gaseous TiMeF2⁺, singlet, cation of: difluoro(methyl)titanium by ωB97X-D3(BJ) -> zero-point vibrational energy (ZPVE) 1.067 eV, lowest harmonic frequency 95 1/cm, highest harmonic frequency ω_max 3141 1/cm
amorphous TiO2 with 4.1×10¹⁴ OH/cm², reaction O-H* + HfCp(NMe2)3 → O-Hf(C5H5)(NMe2)2* + HNMe2 (HfCp(NMe2)3 = (cyclopentadienyl)tris(dimethylamido)hafnium), 1.46 nm² cell, gas at 10 Pa by transition-state theory on optB88-vdW//r²SCAN+rVV10 (remark: not checked against measurements; an upper limit; one patch of a glass that a learned potential made) -> Arrhenius activation energy for desorption of the gaseous product at 250 °C 1.38 eV, log10 of the desorption rate constant of the gaseous product in s⁻¹ at 250 °C 5.0
antipolar orthorhombic (Pbca) Hf0.5Zr0.5O2 with Yb on 12.5% of the cation sites and compensating vacancies on 3.12% of the O sites, stress-free, one quasi-random Hf14Zr14Yb4O62 cell by r²SCAN+rVV10 -> mean atomic charge of Yb from Bader analysis 2.22 e, mean atomic charge of Hf from Bader analysis 2.72 e, mean atomic charge of Zr from Bader analysis 2.68 e, mean atomic charge of O from Bader analysis -1.36 e
gas-phase reaction MoF → Mo + F by r²SCAN-D4//PBE0-D3(BJ) -> bond dissociation enthalpy (BDE) at 298 K 468.5 kJ/mol
a-Ga-Zn-O (cation ratio Ga:Zn = 5:1), Ga atom (neighbours O at 1.94, 1.94, 1.97 and 2.11 Å; H at 1.55 Å; nearest metal Ga at 2.88 Å; 1.55 Å from the defect) at interstitial H (charge -1; as H on metal; nearest metals Ga at 1.6 Å, Ga at 2.4 Å, Ga at 2.9 Å, Ga at 3.0 Å and Zn at 3.1 Å) by HSE06 ΔSCF on r²SCAN geometries (remark: not checked against measurements; a learned potential made the glass; usually not the lowest form at this charge; without the cell's charged background, about 0.2 eV higher per unit of positive charge) -> Ga 2p binding energy relative to the average for gallium in the defect-free film -0.31 eV
bixbyite indium oxide (Ia-3, No. 206), C-for-In substitution, C2-symmetric In site, charge +1, C relaxed off the site, like an interstitial beside a vacancy by GGA-PBEsol -> interatomic distance between C and the closest of the oxygen atoms neighboring it or its unrelaxed position 1.28 Å, distance r(C–O) to the 2nd nearest of the O atoms adjacent to C or to its site before relaxation 1.31 Å, C–O distance for the 3rd nearest O atom among the neighbors of C and of its initial site 1.32 Å, C–O distance (4th to 5th nearest O among the neighbors of C and of its initial site) 3.12 Å, interatomic distance between C and the 6th nearest of the oxygen atoms neighboring it or its starting position 3.40 Å
fcc Cu(111)/Cu(111) interface with 7.5 × 10¹⁴ Cl atoms/cm² between the two sides, listed from the bottom up, close-packed rows parallel, the two leads aligned by RPBE (remark: the same calculation in r2SCAN missed its lab check; an idealized interface; a small or negative work is unsure) -> minimum work of separation -0.12 J m⁻²
rutile-type TiO2 with 1 Sc on the Ti sublattice and 1 F on the O sublattice per 8-formula-unit cell, lowest arrangement found, stress-free, space group Imm2, the ideal rutile cell's axes a ≤ b by DFT-LDA (remark: not checked against measurements) -> length of lattice vector a 4.574 Å, unit cell parameter b 4.574 Å, c lattice parameter 2.962 Å, V per formula unit 30.98 Å3, max. cell-angle deviation from 90° 1.1 deg
perovskite-phase SrTiO3 with Ba occupying 3 of the Sr sites in 4 formula units, lowest arrangement found, (001) film at +3% biaxial strain, space group Pmm2 by r²SCAN+rVV10 (remark: not checked against measurements; for one orientation of the dopants) -> strain-induced energy change ΔE from the zero-stress state 47.8 meV per formula unit, ½(σ_11 + σ_22) in the film plane (positive when tensile) 4.1 GPa
amorphous InGaZnO4 of low density (5.53 g/cm³), In atom (bonded to 6 O; 3.49 Å from the defect) at interstitial H (charge -1; as H on metal; nearest metals Zn at 1.6 Å, Ga at 2.0 Å, Zn at 3.0 Å, Zn at 3.1 Å and In at 3.2 Å) by r²SCAN (remark: such values missed their lab check, which had only other elements; a learned potential made the glass; usually not the lowest form at this charge) -> indium-115 quadrupolar coupling C_Q 225 MHz, asymmetry parameter η of the electric field gradient tensor 0.89
polar orthorhombic (Pca21) Hf0.5Zr0.5O2 with Al on 3.12% of the cation sites, Y on 3.12% of the cation sites and compensating vacancies on 1.56% of the O sites, stress-free, one quasi-random Hf15Zr15AlYO63 cell by HSE -> average clamped static dielectric constant 23.0, clamped static relative permittivity along a (long axis) 19.1, static dielectric tensor component ε_22 at constant strain 24.6, clamped static relative permittivity along the polar axis c 25.4
zinc-blende silicon carbide, interstitial F atom, charge +1, no free-carrier scattering by HSE06 (partly with r²SCAN force constants) + T-matrix and Boltzmann transport (remark: the same calculation in r2SCAN missed its lab check on dopants that give free carriers; the defect's scattering is probably a little low; may not be converged in the phonon mesh; from a small supercell, whose images affect the defect strongly; rough, as an atom is too loosely held to be harmonic) -> threshold defect concentration (10% decrease in lattice thermal conductivity κ_lat, 300 K) 8.5e+18 cm⁻³, threshold defect concentration (50% decrease in lattice thermal conductivity κ_lat, 300 K) 1.6e+20 cm⁻³
HCHO(ads) → CH2(ads) + O(ads) on Ni-terminated δ-Ni2Si(100) (axes b < a < c) by harmonic transition-state theory on RPBE//rev-vdW-DF2 -> log10 of the forward rate constant in s⁻¹ at 200 °C 5.9, log10 of the forward rate constant in s⁻¹ at 300 °C 7.2, log10 of the forward rate constant in s⁻¹ at 400 °C 8.1, log10 k_b (s⁻¹ per site, unit coverages) at 300 °C 2.8, log10 of the reactive sticking coefficient at 300 °C -6.4
MgO (magnesium oxide) (Fm-3m, No. 225), O knock-on, bonded to 6 Mg, 184-atom cell at 0 K, kicked along [-0.73 -0.14 -1], 37° from pointing at a bonded neighbour, on a line that passes 0.6 Å from the O atom 2.9 Å ahead, one trajectory after a recoil of 27.1 eV by r²SCAN (remark: not checked against measurements) -> max. PE over trajectory frames (perfect lattice taken as zero) 21.04 eV
gas-phase reaction CH3CH2OH → CH3CHOH + H by r²SCAN-D4//PBE0-D3(BJ) (remark: not checked against measurements) -> molar reaction enthalpy at 298 K 370.7 kJ/mol
interstitial H in amorphous In-Ga-O with an In/Ga atomic ratio of 1/2 by r²SCAN (remark: a learned potential made the glass; not checked against measurements; the RPA puts such levels lower in energy) -> sample-to-sample spread (1σ) in the +1/-1 transition level, with each charge at its most stable site and only the hydride form at charge -1 0.09 eV, σ[ε(+1/-1)] over samples, each charge at its lowest-energy site 0.09 eV